DFT results

LAK on r²SCAN geometries predicts that an O atom (bonded to 2 Ga and 1 Zn at 1.80 to 1.98 Å) in a-InGaZnO<sub>4</sub> (cooling rate 3 K/ps) (defect-free, quenched sample 5) (remark: such values missed their lab check; a learned potential made the glass; the sign means little, as η is near 1) has a quadrupole coupling C_Q of ¹⁷O of -4.03 MHz.